First-principles data

Boltzmann equation in r2SCAN run on C5N4 (space group #82), temperature: 1200 finished: average κL at 1200 K (BTE, r2SCAN) = 55.94 W m⁻¹ K⁻¹, smallest eigenvalue of the κL tensor at 1200 K (r2SCAN-BTE) = 55.89 W m⁻¹ K⁻¹, highest-to-lowest directional ratio of lattice thermal conductivity κl at 1200 K obtained by solving the BTE with r2SCAN force constants = 1.00, mean phonon Γ/ω at 1200 K (r2SCAN BTE) = 0.60 %, relative coherence contribution to the lattice thermal conductivity at 1200 K (BTE, r2SCAN) = 2.00 %